Relaxed structures from a DFT study of the gas-phase ligand exchange WF6 + Ga(CH3)3 → W(CH3)F5 + Ga(CH3)2F

They can include metastable forms and fragments. Learned potentials proposed many of the starting structures.

The products' complex (3 C, 6 F, 1 Ga, 9 H and 1 W atoms, singlet), relaxed in ωB97X-D3(BJ):
20
pbc="F F F"
W -0.813 0.884 -1.285
F -2.231 -0.057 -0.566
F -0.633 0.508 -3.084
F -0.199 0.515 0.65
F -0.027 -1.034 -1.18
F 1.012 1.233 -1.472
F -2.197 1.895 -2.007
Ga 0.565 -1.331 0.676
C -0.787 -2.454 1.502
H -0.652 -3.506 1.208
H -1.787 -2.127 1.183
H -0.731 -2.4 2.6
C 2.491 -1.085 0.681
H 2.854 -0.839 1.691
H 2.759 -0.266 -0.001
H 3.004 -2.001 0.351
C -0.658 2.782 -0.343
H -1.59 2.926 0.226
H -0.599 3.535 -1.142
H 0.219 2.823 0.31
